α-cristobalite SiO2(101) surface with 4.9 single silanol groups/nm², reaction O-H* + TiCp(OMe)3 → O-Ti(C5H5)(OMe)2* + MeOH (first ligand exchange), 1.63 nm² cell by RPBE//r²SCAN+rVV10 (remark: r2SCAN+rVV10 missed its lab check on barriers) => activation barrier (from the adsorbed state) 0.86 eV, transition-state energy (relative to the separated reactants) 0.78 eV, reverse barrier (from the adsorbed products) 0.88 eV, overall barrier (largest rise from any state to a later one, desorption included) 0.86 eV
hexagonal lanthanum oxide, Fe substituting for La, charge +2, spin 7/2, about Cs symmetry, nucleus: O with 1 Fe at 1.91 Å and 3 La at 2.61 to 2.85 Å, 1.91 Å from the atom with the most spin by HSE06 hybrid DFT => net p spin on the atom (in its PAW sphere) 0.368 electrons
ferroelectric orthorhombic hafnium oxide, N substituting for O, charge +1, at a 3-fold site of O, C1 symmetry, local vibrational mode: the only one by r2SCAN meta-GGA (remark: its lab check passed, but had no case like this; may lie within the host's longitudinal optical band) => harmonic wavenumber 799 cm-1
zinc blende Al0.75Sc0.25N with Mg on 8.33% of the cation sites and Hf on 8.33% of the cation sites, stress-free, one quasi-random Al28Sc12Hf4Mg4N48 cell by r2SCAN meta-GGA (remark: not checked against measurements) => lattice constant a 4.572 Å
wurtzite AlN (P63mc), Pt on Al's site, net spin 1 μB at charge -2 and 0 μB at charge -3 by HSE06 hybrid DFT (remark: such values missed their lab check) => relaxation energy (charge -2, from the geometry of charge -3) 0.93 eV, Huang Rhys factor (charge -2, from the geometry of charge -3) 52, effective phonon energy (charge -2, along the -2/-3 configuration coordinate) 14 meV, relaxation energy (charge -3, from the geometry of charge -2) 0.94 eV, Huang Rhys factor (charge -3, from the geometry of charge -2) 44, effective phonon energy (charge -3, along the -2/-3 configuration coordinate) 18 meV
interstitial H near the interface of HfO2/SiO2 on Si0.75Ge0.25(001) strained to Si, 0.6 Å into the Si0.75Ge0.25 from interface 1, the upper (001) face of Si0.75Ge0.25 against SiO2, bonded to 2 Si at charge +1, bonded to 1 Si at charge -1 by HSE06 hybrid DFT (remark: one site in one model; its rebonding leaves an atom further out short of a bond; this method missed its lab check) => effective correlation energy U (charge 0) -0.47 eV
aqueous oxidation of the Si-Si bond of Si(SiH3)3-SiH3 (a silicon cluster model) by peracetic acid with HF, 3 further explicit waters, etchant at 1 mol/L, its parts already together, multistep oxidation by LC-ωPBE-D3(BJ)/SMD//B3LYP-D4 (remark: this method missed its lab check) => Gibbs energy barrier at 25 °C (largest rise from the reactants or any minimum reached first) 127.0 kJ/mol, log10 of the Eyring rate per bond in s⁻¹ (25 °C, 1 mol/L of preassociated etchant) -9.5
N vacancy near the interface of SiO2 on polar GaN surfaces, 3.2 Å into the GaN from interface 2, the N face, (000-1), of GaN against SiO2, at a site bonded to 4 Ga by HISS (remark: one site in one model; a metastable level in HSE06; not converged with the cell's size; the same calculation in HSE06 missed its lab check) => transition level above valence band of GaN (+3/+2) 1.27 eV, transition level above valence band of GaN (+2/+1) 1.16 eV
hafnon (hafnium silicate), Ti–vacancy complex (Ti_Hf–v_O), in its lowest form at each charge by HSE06 hybrid DFT (remark: the supercell may bias an open shell's anisotropy; its two charges lie on unlike sites or axes; not checked against measurements) => transition level above the valence band top at a hydrostatic volume change of -1.5% (+2/+1) 3.006 eV, transition level above the valence band top at a hydrostatic volume change of +1.5% (+2/+1) 2.870 eV, transition level above the valence band top at -2% biaxial strain in the (001) plane (+2/+1) 3.022 eV, transition level above the valence band top at +2% biaxial strain in the (001) plane (+2/+1) 2.835 eV, transition level above the valence band top at -1% strain under uniaxial stress along [100] in the most favourable orientation (+2/+1) 2.979 eV, transition level above the valence band top at +1% strain under uniaxial stress along [100] in the most favourable orientation (+2/+1) 2.931 eV
zircon-type ZrSiO4, N–P complex (N_O–P_Si), charge -1, spin 1/2, about C1 symmetry, nucleus: O with 1 Si at 1.61 Å and 2 Zr at 2.19 to 2.22 Å, 2.22 Å from the atom with the most spin by HSE06 hybrid DFT (remark: this charge is never the stable one) => isotropic ¹⁷O hyperfine coupling a 6.31 MHz, axial ¹⁷O hyperfine coupling b (A∥ = a + 2b) -1.71 MHz, net spin on the atom (in its Voronoi cell) 0.040 electrons, net s spin on the atom (in its PAW sphere) -0.001 electrons, net p spin on the atom (in its PAW sphere) 0.001 electrons
amorphous In-Zn oxide (In:Zn = 1:3), Zn atom (bonded to 4 O; 2.57 Å from the defect) at an O vacancy (charge 0; the missing O was bonded to 4 Zn; nearest metals Zn at 1.2 Å, Zn at 1.5 Å, Zn at 2.6 Å, Zn at 3.0 Å and Zn at 3.0 Å) by r2SCAN meta-GGA (remark: such values missed their lab check; a learned potential made the glass; it may ionize in a larger cell; includes a lasting rearrangement of the glass) => quadrupole coupling C_Q of ⁶⁷Zn 23.4 MHz, field-gradient asymmetry η 0.54
β-Si3N4(0001) slab whose surface carries 6.0 F atoms and 6.0 NH species per nm², ligand transfer F* + AlCl(CH3)2 → Cl* + AlF(CH3)2, which hands Cl to a top Si atom (originally bonded to 3 N and 1 F), 1.50 nm² cell by ωB97M-V//r²SCAN+rVV10 (remark: not checked against measurements) => adsorption energy before reaction (negative if bound) -0.92 eV, reaction energy (from the separated reactants to the separated products) 0.39 eV
nickel monosilicide (Pnma, No. 62), Ge substituting for Si, MnP type structure, 96-site supercell by r2SCAN meta-GGA => highest principal value of the elastic dipole tensor 3.3 eV
HfF4(100) + 1 HfF4 unit, reaction Hf* + 4 F* + 3 SiI4(g) → HfFI3(g) + 3 SiFI3(g) at the added Hf atom (originally bonded to 6 F), 1.52 nm² cell by HSE06-D3(BJ)//r²SCAN+rVV10 (remark: r2SCAN+rVV10 missed its lab check on which materials etch) => overall reaction energy per atom removed 1.22 eV
W(CO)6(ads) on clean Ti(0001), coverage 0.84 per nm², intact by vdW-DF2 => shortest bond from adsorbate W to surface Ti 2.79 Å
gas-phase proton-transfer reaction Sn(CH3)4 + HCl → Sn(CH3)3Cl + CH4 by transition-state theory with Eckart tunneling on PW6B95-D3(BJ)//ωB97X-D3(BJ) (remark: the same calculation in ωB97M-V missed its lab check on rates) => log10 of the rate constant in cm³ molecule⁻¹ s⁻¹ (100 °C, high-pressure limit) -24.2, log10 of the rate constant in cm³ molecule⁻¹ s⁻¹ (200 °C, high-pressure limit) -21.8, log10 of the rate constant in cm³ molecule⁻¹ s⁻¹ (300 °C, high-pressure limit) -20.2, log10 of the rate constant in cm³ molecule⁻¹ s⁻¹ (400 °C, high-pressure limit) -19.0